[rev-vdW-DF2] CF2C(O)O adsorbed on Cu(111): minimum bond length from adsorbed-species oxygen to surface copper = 2.00 angstrom, minimum bond length from adsorbed-species carbon to surface copper = 2.04 angstrom, O-C bond length of the adsorbed species = 1.27 angstrom, r(C–C) within the adsorbate = 1.53 angstrom, length of the longest C-F bond within the adsorbed species = 1.37 angstrom